DFT results

CuMoTi6(100) slab in I4/mmm, 4.3 Å thick by EAM (force field) → surface energy 1.47 J/m²
BaZn2Al5 in Immm, (100) surface, 8.5 Å film by DFT-PBEsol → surface energy 0.79 J/m²
FeNb2Ta3(100) slab in Cmmm, 9.0 Å thick by DFT-r2SCAN → surface energy 2.33 J/m²
Ti3PN(110) slab in Cmcm, 12.1 Å thick by DFT-r2SCAN → surface energy 2.39 J/m²
Rb2MgCdF6 in Fm-3m, (110) surface, 6.0 Å film by DFT-r2SCAN → surface energy 0.91 J/m²
Al2Ti(001) slab in Pmmn, 8.4 Å thick by DFT-r2SCAN → surface energy 1.57 J/m²
TiZrTe3(010) slab in P21/m, 3.8 Å thick by vdW-DF3-opt2 (remark: doubtful: it includes the strain energy of another functional's geometry) → surface energy 0.65 J/m²
PbCs2F6(11-20) slab in P-3m1, 12.8 Å thick by mBEEF (remark: doubtful: it includes the strain energy of another functional's geometry) → surface energy 0.31 J/m²